At the DFT-LDA level, Ta3W2Mo in P3m1 shows a volume of 16.1 Å³ per atom.

According to DFT (PBEsol), ZnLa2SiO6 in R-3, #148 has a volume of 11.1 Å³ per atom.

According to PET-OMat-S (machine-learned potential), chalcopyrite CdSnAs2 in I-42d, #122 has a volume of 29.6 Å³ per atom.

At the hybrid DFT (HSE06) level, Pb2Sn3HgS6 in Cm, #8 shows an energy of formation of -0.39 eV per atom.

At the DFT (PBEsol) level, Ba3Hf2ZrO9 in Cmmm, #65 shows a shear modulus (Hill average) of 103.3 GPa, a Young's modulus (Hill average) of 256.9 GPa, a Poisson's ratio (Hill average) of 0.244, a longitudinal speed of sound in a polycrystal of 6.296 km/s and a transverse speed of sound in a polycrystal of 3.664 km/s.

At the vdW-DF-C09 level, InGaB2As4 in Amm2, #38 (remark: doubtful: it includes the strain energy of another functional's geometry) shows an energy of formation of 0.11 eV per atom.

According to DFT (r2SCAN), PdNi2Al in P4/mmm, #123 (at 2.5 GPa) has a lowest optical phonon at the zone centre (negative if imaginary) of 160.6 cm⁻¹.

According to r²SCAN+D3(BJ), TiPt2S3Se3 in P3m1 (-1.5% biaxial strain in the (0001) plane) has a volume of 20.4 Å³ per atom.

At the vdW-DF-C09 level, Pd3Ga2 in I4/mmm, #139 shows a density of states within about 0.2 eV of the Fermi level of 0.334 states/eV per atom.

According to DFT (r2SCAN), orthorhombic ZnGeN2 in Pna2_1, #33 has an energy of formation of -0.33 eV per atom.

According to vdW-DF-cx, Sr2LaFeO6 in Fm-3m, #225 (remark: not the ground state) has a largest spin moment on one atom of 2.428 μB.

According to GW (G₀W₀@r²SCAN), ScAl5N6 in P-4m2 (+1.6% biaxial strain in the (110) plane) has a calculated band gap of 4.10 eV.